{"compound": "gallium nitride GaN", "system": "indium substituting for gallium adjacent to a gallium-site vacancy, charge 0, spin 3/2, about Cs symmetry, nucleus: Ga with 4 N at 1.92 to 1.95 Å, 3.88 Å from the atom with the most spin, mean of 2 alike", "method": "HSE", "remark": "the isotropic part lacks core polarization", "isotropic ⁶⁹Ga hyperfine coupling a [MHz]": -33.5, "axial ⁶⁹Ga hyperfine coupling b (A∥ = a + 2b) [MHz]": -0.30}
{"compound": "beta-Ga2O3", "space_group": "C2/m", "system": "Mo on Ga's site, charge +1, spin 1, on the Ga site with 6 O at a mean 2.00 Å, about C1 symmetry, nucleus: Ga with 6 O at 1.92 to 2.12 Å, 3.12 Å from the atom with the most spin", "method": "HSE", "remark": "the isotropic part lacks core polarization", "isotropic ⁶⁹Ga hyperfine coupling a [MHz]": 65.2, "axial ⁶⁹Ga hyperfine coupling b (A∥ = a + 2b) [MHz]": 1.39}
{"compound": "indium gallium zinc oxide InGaZnO4", "space_group": "P2/m, No. 10", "system": "magnesium substituting for zinc adjacent to tungsten substituting for indium, Ga and Zn ordered in rows, charge +2, spin 1/2, on the In site with 6 O at a mean 2.19 Å, about C1 symmetry, nucleus: Ga with 5 O at 1.85 to 2.11 Å, 3.63 Å from the atom with the most spin", "method": "DD-PBE0 on HSE06 geometries", "remark": "sensitive to the k-mesh; the isotropic part lacks core polarization", "isotropic ⁶⁹Ga hyperfine coupling a [MHz]": 27.7, "axial ⁶⁹Ga hyperfine coupling b (A∥ = a + 2b) [MHz]": 1.43}
{"compound": "gallium phosphide GaP", "system": "lithium substituting for gallium, charge -1, spin 1/2, about C3v symmetry, nucleus: Ga with 4 P at 2.36 to 2.37 Å, 4.39 Å from the atom with the most spin, mean of 3 alike", "method": "DD-PBE0 on HSE06 geometries", "remark": "the isotropic part lacks core polarization", "isotropic ⁶⁹Ga hyperfine coupling a [MHz]": -12.5, "axial ⁶⁹Ga hyperfine coupling b (A∥ = a + 2b) [MHz]": -0.32}
{"compound": "c-In2O3", "system": "aluminum substituting for indium adjacent to gallium substituting for indium, charge +1, spin 1/2, on the In site with 6 O at a mean 2.18 Å and the In site with 6 O at a mean 2.19 Å, about C1 symmetry, nucleus: Ga with 5 O at 1.91 to 2.06 Å, part of the defect, 2.71 Å from the atom with the most spin", "method": "r2SCAN on HSE06 geometries", "remark": "the isotropic part lacks core polarization; in a test radical the isotropic part was over 25% off the all-electron value", "isotropic ⁶⁹Ga hyperfine coupling a [MHz]": -40.6, "axial ⁶⁹Ga hyperfine coupling b (A∥ = a + 2b) [MHz]": -1.02}
{"compound": "gallium arsenide GaAs", "system": "tin substituting for arsenic, charge 0, spin 1/2, about C1 symmetry, nucleus: Ga with 3 As at 2.43 to 2.45 Å and 1 Sn at 2.65 Å, 2.65 Å from the atom with the most spin", "method": "PBEsol on HSE06 geometries", "remark": "probably depends on the cell's size; sensitive to the k-mesh; the isotropic part lacks core polarization", "isotropic ⁶⁹Ga hyperfine coupling a [MHz]": 62.0, "axial ⁶⁹Ga hyperfine coupling b (A∥ = a + 2b) [MHz]": 26.6}
{"compound": "alpha-quartz SiO2", "system": "gallium substituting for silicon adjacent to sulfur substituting for oxygen, charge 0, spin 1/2, about C1 symmetry, nucleus: Ga with 3 O at 1.76 to 1.79 Å and 1 S at 2.34 Å, part of the defect, 2.34 Å from the atom with the most spin", "method": "r2SCAN on HSE06 geometries", "remark": "the isotropic part lacks core polarization; in a test radical the isotropic part was over 25% off the all-electron value", "isotropic ⁶⁹Ga hyperfine coupling a [MHz]": -44.5, "axial ⁶⁹Ga hyperfine coupling b (A∥ = a + 2b) [MHz]": -2.28}
{"compound": "wurtzite AlN", "space_group": "P63mc", "system": "Ga on Al's site next to a vacancy of Al, charge -1, spin 1, about C1 symmetry, nucleus: Ga with 4 N at 1.91 to 1.95 Å, part of the defect, 3.78 Å from the atom with the most spin", "method": "HSE", "remark": "the isotropic part lacks core polarization", "isotropic ⁶⁹Ga hyperfine coupling a [MHz]": -45.3, "axial ⁶⁹Ga hyperfine coupling b (A∥ = a + 2b) [MHz]": 1.69}
{"compound": "Si", "system": "substitutional gallium dopant adjacent to the nickel interstitial, charge 0, spin 1/2, about Cs symmetry, nucleus: Ga with 4 Si at 2.36 to 2.55 Å and 1 Ni at 2.37 Å, part of the defect, 2.37 Å from the atom with the most spin", "method": "PBEsol on HSE06 geometries", "remark": "the isotropic part lacks core polarization", "isotropic ⁶⁹Ga hyperfine coupling a [MHz]": 2.57, "axial ⁶⁹Ga hyperfine coupling b (A∥ = a + 2b) [MHz]": 25.3}